First-principles data

Q: What does r2SCAN+rVV10 give for delafossite CuInO2?
A: The elastic shear modulus is 39 GPa and the Young modulus is 107 GPa.

Q: What does DFT-r2SCAN give for Cs2KSbF6 (Fm-3m)?
A: The elastic shear modulus is 15 GPa and the Young modulus is 40 GPa.

Task: estimate the DFT-r2SCAN result for Nd3CoP2 (Pnma, No. 62).
Answer: elastic shear modulus 46 GPa and Young modulus 117 GPa

Q: What does DFT-r2SCAN give for FeAlGe (Fddd)?
A: The elastic shear modulus is 63 GPa and the Young modulus is 159 GPa.

Task: estimate the DFT-r2SCAN result for EuCoGe3 (I4mm, No. 107).
Answer: elastic shear modulus 52 GPa and Young modulus 131 GPa

Task: estimate the r2SCAN+rVV10 result for CaSn3Te4 (P4/mmm, No. 123).
Answer: elastic shear modulus 28 GPa and Young modulus 69 GPa

As measured, InP (F-43m) has a shear modulus of 34 GPa and a Young's modulus of 95 GPa (polycrystal).
Q: What does DFT-r2SCAN give for rock-salt InP (Fm-3m)?
A: The elastic shear modulus is 42 GPa and the Young modulus is 109 GPa.

Task: estimate the r2SCAN+U result for MnF3 (C2/c).
Answer: elastic shear modulus 23 GPa and Young modulus 54 GPa